When TiCo6Ge6 (space group P6/mmm) (-2% biaxial strain in the (11-20) plane) is calculated with DFT (PBEsol), the a is 4.907 Å, the cell parameter along the c axis is 7.488 Å, the density is 8.755 g/cm³, the nearest-neighbor distance averaged over all atoms is 2.379 Å, the shortest center-to-vertex distance in the Ge coordination polyhedron is 2.336 Å and the longest Ge–neighbour distance in the first coordination sphere is 2.597 Å.
We ran DFT (PBEsol) on LaH2F (space group P6/mmm) (-1% uniaxial strain along [11-20]) and found that its a is 4.137 Å, its cell parameter along the c axis is 4.612 Å, its density is 3.911 g/cm³, its nearest-neighbor distance averaged over all atoms is 2.335 Å, its shortest center-to-vertex distance in the La coordination polyhedron is 2.306 Å and its longest La–neighbour distance in the first coordination sphere is 2.388 Å.
We ran DFT (PBEsol) on SnSiO4 (space group P21) (+0.5% biaxial strain in the (010) plane) and found that its a is 5.358 Å, its b-axis length is 4.232 Å, its cell parameter along the c axis is 7.847 Å, its density is 3.935 g/cm³, its nearest-neighbor distance averaged over all atoms is 1.745 Å and its shortest center-to-vertex distance in the Sn coordination polyhedron is 1.938 Å.
When In8SeSTe6 (space group Cmm2) (+1.5% uniaxial strain along [010]) is calculated with DFT (PBE), the a is 7.119 Å, the b-axis length is 12.26 Å, the cell parameter along the c axis is 12.05 Å, the density is 5.666 g/cm³, the nearest-neighbor distance averaged over all atoms is 2.929 Å and the shortest center-to-vertex distance in the Te coordination polyhedron is 2.854 Å.
When ScBiNi2O6 (space group C2) is calculated with PBE+U, the a is 9.881 Å, the b-axis length is 5.466 Å, the cell parameter along the c axis is 9.238 Å and the conventional unit-cell parameter β is 113.8 deg.
We ran DFT (PBEsol) on a freestanding sheet of MgCdCl4 (+1% uniaxial strain in its plane, at right angles to a shortest lattice vector) and found that its a is 6.410 Å, its b-axis length is 7.530 Å, its nearest-neighbor distance averaged over all atoms is 2.529 Å, its vertical distance between the top and bottom atoms is 2.827 Å, its shortest center-to-vertex distance in the Cd coordination polyhedron is 2.612 Å and its longest Cd–neighbour distance in the first coordination sphere is 2.636 Å.
We ran r2SCAN meta-GGA on AgInTe2 (space group I-42d) and found that its a is 6.515 Å, its cell parameter along the c axis is 12.84 Å, its density is 5.826 g/cm³, its nearest-neighbor distance averaged over all atoms is 2.800 Å and its shortest distance between silver and a neighbouring atom is 2.794 Å. In the lab, it shows a = 6.42, c = 12.59 Å (chalcopyrite, 298 K) and a density of 6.12 g/cm³ (chalcopyrite, X-ray).
When Ge5SiN8 (space group I-4) is calculated with DFT (PBE), the a is 6.835 Å, the cell parameter along the c axis is 6.773 Å, the density is 5.282 g/cm³, the nearest-neighbor distance averaged over all atoms is 1.821 Å, the shortest center-to-vertex distance in the Ge coordination polyhedron is 1.849 Å and the longest Ge–neighbour distance in the first coordination sphere is 1.881 Å.
We ran r2SCAN meta-GGA on TiGeSi2O8 (space group P3m1) (at 15 GPa) and found that its a is 5.208 Å, its cell parameter along the c axis is 9.029 Å, its density is 2.386 g/cm³, its nearest-neighbor distance averaged over all atoms is 1.612 Å, its shortest center-to-vertex distance in the Si coordination polyhedron is 1.566 Å and its longest Si–neighbour distance in the first coordination sphere is 1.579 Å.
When Ti5Nb (space group Pmmm) (-1.2% biaxial strain in the (010) plane) is calculated with DFT (PBE), the a is 2.914 Å, the b-axis length is 4.048 Å, the cell parameter along the c axis is 8.849 Å, the density is 5.286 g/cm³, the nearest-neighbor distance averaged over all atoms is 2.890 Å and the shortest center-to-vertex distance in the Ti coordination polyhedron is 2.880 Å.
When YV3ZnO8 (space group Cc) is calculated with PBE+U, the a is 6.010 Å, the b-axis length is 10.47 Å, the cell parameter along the c axis is 10.04 Å and the conventional unit-cell parameter β is 90.50 deg.
When Sn5S4Se (space group Immm) (+2% biaxial strain in the (001) plane) is calculated with DFT (PBE), the a is 4.247 Å, the b-axis length is 6.016 Å, the cell parameter along the c axis is 20.52 Å, the density is 5.072 g/cm³, the nearest-neighbor distance averaged over all atoms is 2.937 Å and the shortest center-to-vertex distance in the Se coordination polyhedron is 3.008 Å.
When Janus SnSSe (space group P3m1) is calculated with PBE+D3(BJ), the a is 3.754 Å, the cell parameter along the c axis is 5.908 Å, the density is 5.292 g/cm³ and the nearest-neighbor distance averaged over all atoms is 2.643 Å.
When LaCr4Al8 (space group I4/mmm) is calculated with DFT (PBE), the a is 9.073 Å and the cell parameter along the c axis is 5.064 Å.
We ran DFT (PBEsol) on Sr2NbZrO6 (space group P4/mmm) and found that its a is 4.066 Å, its cell parameter along the c axis is 8.150 Å, its density is 5.612 g/cm³, its nearest-neighbor distance averaged over all atoms is 2.189 Å, its shortest center-to-vertex distance in the O coordination polyhedron is 1.996 Å and its longest O–neighbour distance in the first coordination sphere is 2.079 Å.
We ran DFT (PBEsol) on MgZn2O3 (space group R3) (at 5 GPa) and found that its a is 5.575 Å, its cell parameter along the c axis is 15.33 Å, its density is 4.904 g/cm³, its nearest-neighbor distance averaged over all atoms is 1.948 Å, its shortest center-to-vertex distance in the Mg coordination polyhedron is 1.940 Å and its longest Mg–neighbour distance in the first coordination sphere is 1.961 Å.
When MgZnO2 (space group P3m1) (-0.8% uniaxial strain along [0001]) is calculated with DFT (PBE), the a is 3.306 Å, the cell parameter along the c axis is 15.52 Å, the density is 4.126 g/cm³, the nearest-neighbor distance averaged over all atoms is 1.995 Å, the shortest center-to-vertex distance in the Zn coordination polyhedron is 2.001 Å and the longest Zn–neighbour distance in the first coordination sphere is 2.019 Å.
When Ti2MnGaSi3 (space group Cmcm) is calculated with DFT (PBE), the a is 3.626 Å, the b-axis length is 30.79 Å and the cell parameter along the c axis is 3.614 Å.
When wurtzite ZnO (space group P63mc) is calculated with DFT (PBEsol), the a is 3.238 Å, the cell parameter along the c axis is 5.226 Å, the density is 5.698 g/cm³ and the nearest-neighbor distance averaged over all atoms is 1.973 Å. As measured, ZnO (P63mc) has a = 3.249, c = 5.207 Å (wurtzite, 298 K, natural zincite) and a density of 5.6 g/cm³ (zincite).
When SrCr2Sn3 (space group P21212) is calculated with DFT (PBE), the a is 5.999 Å, the b-axis length is 6.003 Å and the cell parameter along the c axis is 8.325 Å.
We ran r2SCAN meta-GGA on Mg2ZnO3 (space group P-3m1) and found that its a is 2.991 Å, its cell parameter along the c axis is 7.306 Å, its density is 4.751 g/cm³, its nearest-neighbor distance averaged over all atoms is 2.104 Å, its shortest center-to-vertex distance in the O coordination polyhedron is 2.095 Å and its longest O–neighbour distance in the first coordination sphere is 2.135 Å.
When AuCuMn2Sb2 (space group Cm) (-0.5% uniaxial strain along [001]) is calculated with DFT (PBE), the a is 7.646 Å, the b-axis length is 4.450 Å, the cell parameter along the c axis is 7.636 Å, the density is 8.277 g/cm³, the nearest-neighbor distance averaged over all atoms is 2.656 Å and the shortest center-to-vertex distance in the Mn coordination polyhedron is 2.628 Å.
When NaAlAsI (space group Fmmm) (-1% biaxial strain in the (010) plane) is calculated with DFT (PBE), the a is 6.842 Å, the b-axis length is 11.14 Å, the cell parameter along the c axis is 11.60 Å, the density is 3.784 g/cm³, the nearest-neighbor distance averaged over all atoms is 2.765 Å and the shortest center-to-vertex distance in the Na coordination polyhedron is 3.382 Å.
We ran DFT (PBE) on MgLa2O4 (space group I4/mmm) (+0.8% uniaxial strain along [110]) and found that its a is 3.938 Å, its cell parameter along the c axis is 12.55 Å, its density is 6.246 g/cm³, its nearest-neighbor distance averaged over all atoms is 2.145 Å, its shortest center-to-vertex distance in the La coordination polyhedron is 2.315 Å and its longest La–neighbour distance in the first coordination sphere is 2.846 Å.